DFT results

Task: estimate the harmonic transition-state theory on r2SCAN+rVV10//rev-vdW-DF2 result for the bond-breaking step (CH3)2NNH2* → N(CH3)2* + NH2* on Ru(0001) with a pre-adsorbed (Cp) layer of 1.9 nm⁻² (A = 1.59 nm²) (remark: the same calculation in rev-vdW-DF2 missed its lab check on clean surfaces' barriers; may be too fast, as any rise to the separated fragments isn't counted).
Answer: log10 of the forward rate coefficient in s⁻¹ at 200 °C 8.5, log10 of the forward rate coefficient in s⁻¹ at 300 °C 9.3 and log10 of the forward rate coefficient in s⁻¹ at 400 °C 9.9